Simulation summary

body-centred cubic Mo(110) / melt-quenched TiN / body-centred cubic Mo(110) structure with a TiN thickness near 5 Å, energetically most favorable of 3 small supercell samples, bottom-to-top layer order, in-plane alignment with close-packed rows parallel by r²SCAN (remark: a learned potential made the glass; the film has reacted with the leads) → average Bader charge per N atom in the interlayer -1.71 e, average Bader charge per Ti atom in the interlayer 1.49 e
isolated system of one neutral cesium atom and one neutral platinum atom, spin treatment: unrestricted, state: lowest found by scalar-relativistic ωB97M-V (remark: unlike r2SCAN's) → 2M_S at R = 0.4 Å 1
anatase TiO$_2$ supercell of 16 formula units with 2 Ti replaced by Bi and 1 O vacancy, minimum-energy configuration among those examined, no residual stress, sp. gr. P$\bar{1}$ by r²SCAN+rVV10 (remark: not checked against measurements; the anatase cell is partly reconstructed) → effective number of nearest neighbors around Bi 5, maximum displacement of bismuth atoms from their ideal sites 0.43 Å, maximum displacement of oxygen atoms from their ideal sites 1.24 Å
hexagonal AlN (P6$_3$mc), C substituting for N at a prismatic stacking fault (PSF) on (11$\bar{2}$0), R = 1/2[1$\bar{1}$01], q = -1 by PBEsol on r²SCAN geometries (remark: not checked against measurements) → segregation energy at the site closest to the fault plane (negative = bound) 0.056 eV, segregation energy at the lowest-energy site near the fault (negative = bound) -0.004 eV
gas-phase dissociative electron attachment e⁻ + Mo(NtBu)(NH2) → Mo(NtBu) + NH2⁻ by B2GP-PLYP-D3(BJ)//ωB97X-D3(BJ) (remark: not checked against measurements; a ground state's spin is unsure; spin-contaminated) → 0 K thermochemical threshold energy 3.41 eV
bare CoSi$_2$(111) slab whose topmost trilayer is Si–Co–Si, Cl atom (bonded to Si and Co of the surface; one of 2 alike) of reacted SOCl2 (split into OS (on Co and Si) and 2 × Cl (on Co and Si)), surface coverage 0.91 nm⁻² by RPBE ΔSCF on r²SCAN+rVV10 geometries (remark: its lab check passed, but had no case like this; other products may be lower) → Cl 2p3/2 binding energy (referenced to the Fermi level, calibrated to one measured line) 198.78 eV
gaseous RuF3Cl⁺, doublet, cation of: chlorotrifluororuthenium by ωB97X-D3(BJ) (remark: a ground state's spin is unsure) → shortest Ru–F bond length (central atom to ligand) 1.752 Å, maximum Ru–F distance (central atom to ligand) 1.769 Å, Ru–Cl distance 2.114 Å, Cl-Ru-F bond angle (min.) 100 degrees, ∠(Cl–Ru–F)_max 103 degrees, smallest fluorine–ruthenium–fluorine angle 110 degrees
F-for-O substitution in amorphous In-Ga oxide with 2 In to every 1 Ga, O site originally coordinated by Ga (1.84 Å) and two In (2.11 and 2.20 Å) by HSE06 (relaxed in HSE06) (remark: a learned potential made the glass; not checked against measurements; one site in one model) → V_O filling energy per ½F$_2$ (charge 0 vacant, +1 occupied, ε$_F$ at the CBM, negative if energy is released) -4.80 eV, V_O filling energy per ½F$_2$ (charge +2 vacant, +1 occupied, ε$_F$ at the CBM, negative if energy is released) -3.39 eV
c-Si, Ge interstitial defect, μ$_{tot}$(q = 0) = 0 μB, μ$_{tot}$(q = -1) = 1 μB by r²SCAN (remark: one charge would lose its carrier to a band; such values missed their lab check) → photoluminescence linewidth at 0 K for recombination of a valence-band hole with the defect in charge state -1 0.07 eV
electron-attachment-induced fragmentation of vapor-phase SiCl(NH$_2$) into Si(NH$_2$)⁻ and neutral Cl by PBE0-D3(BJ)//ωB97X-D3(BJ) (remark: not checked against measurements; a ground state's spin is unsure) → 0 K thermochemical threshold energy 4.35 eV
a-In–Ga–Zn–O with cation ratio In:Ga:Zn = 4:1:1, Zn atom (bonded to 4 O; 2.82 Å from the defect) at an O vacancy (charge +2; the missing O was bonded to 3 In and 1 Ga; nearest metals Ga at 2.1 Å, In at 2.5 Å, In at 2.5 Å, In at 2.6 Å and Zn at 2.8 Å) by HSE06 on r²SCAN geometries (remark: such values missed their lab check; a learned potential made the glass) → ⁶⁷Zn quadrupole coupling constant (C_Q) 29.4 MHz
Al2O3 on GaN(0001), O atom (bonded to 3 Al at 1.79 to 2.17 Å; 5.1 Å from the defect's centre; 4.7 Å into the amorphous Al2O3 from the interface at the N face (000-1) of GaN) at an O vacancy (charge 0; 4.8 Å into the amorphous Al2O3 from the interface at the Ga face (0001) of GaN) in a stack by r²SCAN ΔSCF on HSE06 geometries (remark: atoms' shifts narrowly missed their lab check; one small model of the interface; the glass has partly ordered) → O 1s binding energy shift with respect to the same atom without the defect -0.03 eV
monoclinic ZrHfO$_4$ (Pc), Al on the Zr site paired with C on the O site, atomically ordered alloy, global-minimum geometry for each charge state q by r²SCAN (remark: the supercell may bias an open shell's anisotropy; not checked against measurements) → lowest principal elastic dipole moment at charge 0 (positive sign: defect expands the lattice) -0.6 eV, intermediate eigenvalue of the elastic dipole tensor in charge state 0 (positive for lattice expansion) 4.6 eV, maximum eigenvalue of the elastic dipole tensor P$_{ij}$ for q = 0 (positive = expansive) 11.9 eV
bare NiAl(110) surface, surface Ni atom (bonded to 6 Al and 3 Ni, and to N of the adsorbate; 0.2 Å below the adsorbate-free surface's top heavy atom; one of 2 alike) beside reacted NF3 (split into N (on Al and Ni) and 3 × F (on Al)), surface coverage 1.08 nm⁻² by RPBE ΔSCF on r²SCAN+rVV10 geometries (remark: its lab check passed, but had no case like this; other products may be lower) → Ni 2p3/2 binding energy (referenced to the Fermi level, calibrated to one measured line) 852.64 eV, XPS chemical shift of Ni 2p3/2 from the substrate component -0.23 eV
amorphous In-Ga-O with In:Ga = 3:1, In atom (bonded to 6 O at 2.15 to 2.33 Å), undefected host, quenched structure no. 1 by HSE06 on r²SCAN geometries (remark: such values missed their lab check, which had only other elements; a learned potential made the glass) → QCC C_Q for In-115 163 MHz
bare W(110), reaction [C6H4N3]H* + HfCl4 → [C6H4N3]HfCl3* + HCl at a full inhibitor layer of benzotriazole (bound by benzotriazole → C6H5N3*; 2.0 per nm²), 1.48 nm² cell by optB88-vdW//r²SCAN+rVV10 (remark: not checked against measurements; an unconfirmed saddle) → saddle-point energy relative to the isolated reactants 0.22 eV, transition-state energy relative to the adsorbed state 1.60 eV
a-SiO$_2$ (4.1 OH/nm²), tricarbonyl(1,3-cyclohexadiene)ruthenium adsorbed on a full inhibitor layer of bis(dimethylamino)dimethylsilane (bound by SiMe2(NMe2)2 + H* → SiC4H12N* + C2H7N; 2.1 per nm²), cell footprint 1.45 nm² by r²SCAN+rVV10 (remark: not checked against measurements; one patch of a glass that a learned potential made; the slab has a lower form) → molecular adsorption energy (negative if bound) -0.74 eV
a-SiOₓ (x = 1.75, Si$_{40}$O$_{70}$ model), reaction Si-O + HF → Si-F + H-O of one molecule with one Si-O bond, lowest value found among bonds of this type by rev-vdW-DF2 on r²SCAN+rVV10 geometries (remark: the same calculation in r2SCAN+rVV10 missed its lab check on reaction energies; the glass is a bond-switching model) → product-state energy with the free molecule plus empty glass as the zero of energy (negative = more stable) -0.74 eV
H⁻ + SbH(SH)⁺ ion-pair channel of gas-phase SbH$_2$(SH) under electron impact by B2GP-PLYP-D3(BJ)//ωB97X-D3(BJ) (remark: not checked against measurements) → 0 K thermochemical threshold energy 9.79 eV
the reaction Al(CH3)2ClI* → Al(CH3)2I* + Cl* on Al-terminated Al3Ta(110) by rev-vdW-DF2 (remark: an earlier saddle may be higher) → r(Al···Cl) of the scissile bond in the transition structure 3.89 Å, magnitude of the TS imaginary frequency with the slab atoms held fixed 23 cm-1, net Bader charge on the adsorbate in the activated complex -1.06 e, ZPE difference between transition state and initial state -0.02 eV
wurtzite GaN (P6$_3$mc), native Ga interstitial, μ$_{tot}$(q = +2) = 1 μB, μ$_{tot}$(q = +1) = 0 μB by DD-r²SCAN + one-dimensional multiphonon theory with HSE06 coupling (remark: one vibration describes it poorly; near or past the s-wave limit, so it only shows fast capture; such values missed their lab check badly, and real capture can be far faster) → direct nonradiative multiphonon electron capture cross section at T = 300 K, initial charge state +2 1.4e-13 cm²
LaScO$_3$ with the perovskite structure, Pnma phase, (111) film biaxially strained by 0% by r²SCAN+rVV10 (remark: not checked against measurements; functionals give different space groups) → calculated band gap E$_g$ 4.5 eV
the reaction TaBr* + H* → Ta* + HBr* on N-terminated ε-TaN(10-11) by harmonic transition-state theory on r²SCAN+rVV10//rev-vdW-DF2 (remark: the same calculation in rev-vdW-DF2 missed its lab check on barriers; a much lower path may exist; no saddle, and the path may rise further) → log10 of the site-normalized forward rate constant in s⁻¹ at unit coverages, 200 °C -33.0, log10 of the site-normalized forward rate constant in s⁻¹ at unit coverages, 300 °C -24.7, log10 of the site-normalized forward rate constant in s⁻¹ at unit coverages, 400 °C -18.8, 300 °C reverse rate constant per site at unit coverages, log10(k/s⁻¹) 4.3
polar orthorhombic (Pca21) ZrO2 with Ca on 3.12% of the cation sites and compensating vacancies on 1.56% of the O sites, (001) film at -1% biaxial strain, one quasi-random Zr31CaO63 cell, uniform polarization reversal through the tetragonal structure by r²SCAN+rVV10 → average volume per cation in the transition-state structure 33.62 Å3, calculated band gap E$_g$ (at the transition state) 4.2 eV
interstitial Li in amorphous Ga$_2$O$_3$, E$_F$ at midgap by PBEsol on r²SCAN geometries (remark: not checked against measurements; a learned potential made the glass) → stable charge state q 1 e
reaction cyclo[C(CHC)CHCHCHCH]* → CHCHCHC(CH)CHC* on Ru(0001) precovered with 2.0 CN per nm², 1.02 nm² of surface per periodic cell by RPBE//rev-vdW-DF2 (remark: not checked against measurements) → energy of reaction with all species adsorbed separately 0.62 eV
zincblende GaP (F$\bar{4}$3m), F on the P site, 1×10²⁰ cm⁻³ defects in the +2 charge state, F displaced from the lattice site on relaxation, without phonon–carrier scattering by PBEsol (partly with r²SCAN force constants) + T-matrix and Boltzmann transport (remark: the same calculation in r2SCAN missed its lab check on dopants that give free carriers) → mean phonon-defect scattering rate at 0.5 THz (mass perturbation only) 0.00032 ns⁻¹, mean phonon-defect scattering rate at 1 THz (mass perturbation only) 0.0055 ns⁻¹, mean phonon-defect scattering rate at 1.5 THz (mass perturbation only) 0.033 ns⁻¹, mean phonon-defect scattering rate at 2 THz (mass perturbation only) 0.15 ns⁻¹, mean phonon-defect scattering rate at 3 THz (mass perturbation only) 1.4 ns⁻¹
Yb-doped zinc-blende GaN (4.17% of cations replaced), σ = 0, single SQS configuration, Ga$_{46}$Yb$_2$N$_{48}$ by HSE06 on r²SCAN+rVV10 geometries (remark: not checked against measurements) → energy referenced to the wurtzite polymorph 24.7 meV per formula unit
B27 TiSi by RPBE (remark: not checked against measurements) → electron-phonon coupling constant λ 0.117, transport electron-phonon coupling constant λ$_{tr}$ along a 0.117, λ$_{tr}$ (∥ b) 0.121, c-axis transport electron–phonon coupling constant 0.116, ω$_{log}$ 28.5 meV
intermediate in the aqueous cleavage of the Al-Sb bond of Al(OH)2(H2O)-SbH2 (a cluster model of AlSb) by water, 3 further explicit waters, in pure water, hydrolysis; at this point: with the bond broken and no new group other than water on the metal by B3LYP-D4/C-PCM → internuclear distance of the scissile Al–Sb bond to the leaving group 4.166 Å
an isolated pair of neutral B and Co atoms, lowest electronic state found by scalar-relativistic r²SCAN → energy separation of the two lowest-lying electronic configurations found at an internuclear distance of 0.35 Å 0.05 eV, energy separation of the two lowest-lying electronic configurations found at an internuclear distance of 0.4 Å 0.02 eV, energy separation of the two lowest-lying electronic configurations found at an internuclear distance of 0.45 Å 0.09 eV, energy separation of the two lowest-lying electronic configurations found at an internuclear distance of 0.5 Å 0.14 eV, energy separation of the two lowest-lying electronic configurations found at an internuclear distance of 0.6 Å 0.08 eV, energy separation of the two lowest-lying electronic configurations found at an internuclear distance of 0.7 Å 0.49 eV
ALD surface step SiH$_4$* + F* → SiH$_3$* + HF* on Mo(110) with 7.1 nm⁻² of preadsorbed F, 1.12 nm² of surface per periodic cell by harmonic transition-state theory on optB88-vdW//rev-vdW-DF2 (remark: the same calculation in rev-vdW-DF2 missed its lab check on clean surfaces' barriers; the layer rearranges into a higher form than its reference, and a lower one may exist; an adsorbed state may be short-lived; it may split as it lands; only an estimate, as no saddle converged) → log10 of the site-normalized forward rate constant in s⁻¹ at unit coverages, 200 °C -1.1, log10 of the site-normalized forward rate constant in s⁻¹ at unit coverages, 300 °C 1.4, log10 of the site-normalized forward rate constant in s⁻¹ at unit coverages, 400 °C 3.2